First-principles data

formula	space group	functional	formation energy per atom [eV per atom]
MgZn3Se2Te2	No. 156	DFT (r2SCAN)	-0.8